RuYLa₂ (Pnma) was studied in r²SCAN, where its theoretical band gap equals 0.00 eV.

Within r2SCAN+rVV10, Cs2Pd2USe4 (C2/m) is found to have a sizes of spin moments (with spin-orbit coupling, U) of 1.58 μB and a net spin moment (with spin-orbit coupling) of 1.25 μB per formula unit.